Calculated properties

## Mn2SbPSe6, sheet
DFT-PBE results
remark: doubtful: the cell and its end members may not have kept one structure
mixing energy relative to isostructural MnPSe3 and MnSbSe3 sheets: -2.566 meV/atom